Computed values

Measurements on La (A3 (hexagonal), P63/mmc) find a work function of 3.3 eV (thermionic emission).
Q: What does revPBE+D3(BJ) give for the hcp lanthanum(10-10) surface (6.3 Å slab)?
A: The vacuum work function is 2.91 eV.

Q: What does MS2 give for a neutral Bi vacancy in BiTlSeTe (R3m, rhombohedral) (28-atom simulation cell)?
A: The calculated largest eigenvalue gap in the neighborhood of the Fermi level is 0.478 eV and the calculated E$_{gap}$ (HOMO-LUMO) is 0.000 eV.

Task: estimate the PBEsol+U result for Bi on the Se site (site 2 of 3) in Cr$_{2}$ZnO$_{2}$Se$_{2}$ (Cm, monoclinic) (1 out of 8) (remark: doubtful: the moment doesn't fit the electron count, so bands are partly filled on this k-mesh).
Answer: M$_{tot}$ per cell 23.89 μ_B and maximum site-projected spin moment 3.283 μ_B

Q: What does DFT (PBE) give for the W$_{5}$Nb$_{2}$(001) surface (C2/m, monoclinic) (5.2 Å slab)?
A: The electronic density of states near the Fermi level (within about 0.2 eV) is 1.067 states/eV per atom.

Q: What does DFT-LDA give for the ordered PbS$_{0.5}$Se$_{0.5}$(010) surface (C2/m, monoclinic) (10.5 Å slab)?
A: The surface energy γ is 0.60 J m-2.

Q: What does r2SCAN+D3(BJ) give for a sheet of In4TeSeS2 (Cm) (1 layer)?
A: The calculated E$_{gap}$ is 1.83 eV.

Task: estimate the DFT (PBEsol) result for CuRh3 (Pm-3m).
Answer: K$_{0}$ 255 GPa

Q: What does PET-OMat-S (machine-learned potential) give for Pb on the Bi site (site 1 of 3) in bismuth monotelluride (BiTe) (P-3m1, trigonal) (1 out of 18) (remark: doubtful: it includes the strain energy of another functional's geometry)?
A: The substitution energy E$_{sub}$ is -0.44 eV.

Q: What does DFT-LDA give for GaZnMn$_{6}$N$_{2}$ (Fm-3m, cubic)?
A: The density ρ is 8.148 g/cm³, the mean NN distance is 1.997 Å, the cell length a is 7.378 Å, the average distance between Ga and its 12 nearest neighbours is 2.609 Å and the average distance between Zn and its 12 nearest neighbours is 2.609 Å.

Q: What does DFT (PBEsol) give for the PtKCsCl$_{3}$Br$_{3}$(11-20) surface (R3m, rhombohedral) (11.2 Å slab)?
A: The CBM depth below vacuum is 4.99 eV.

Q: What does DFT (PBE) give for AgCuNiSn (Pmn21)?
A: The cell length a is 4.458 Å, the b is 4.642 Å, the lattice parameter c is 5.989 Å, the density ρ is 9.345 g/cm³, the mean NN distance is 2.682 Å and the min. internuclear distance is 2.670 Å.

Task: estimate the DFT (PBEsol) result for Ga$_{3}$PAsSb (Imm2, orthorhombic) (remark: doubtful: the gap is so narrow that the bands may be crossed or inverted).
Answer: calculated E$_{gap}$ 0.06 eV

Task: estimate the SCAN result for a neutral Li interstitial in Ga2Al2SiO8 (C2/m) (39-atom cell, from the pure elements) (remark: doubtful: it includes the strain energy of another functional's geometry).
Answer: formation energy E$_{f}$ 0.85 eV

Task: estimate the HSE06@PBE result for a neutral P-on-As antisite (site 2 of 3) in In2Al3P2As3 (R3m) (30-atom cell).
Answer: calculated largest eigenvalue gap in the neighborhood of the Fermi level 1.640 eV and calculated E$_{gap}$ (HOMO-LUMO) 1.640 eV

Task: estimate the PBE+D3(BJ) result for the (001) surface of rutile GeO2 (P42/mnm) (5.8 Å film).
Answer: valence band maximum below the vacuum level 8.06 eV

Task: estimate the r2SCAN+SOC result for a (100) surface slab of AgThPO (thickness: approx. 8 Å, indexing: ordered cell, substitution: Sn for outermost Th).
Answer: vacuum work function 4.95 eV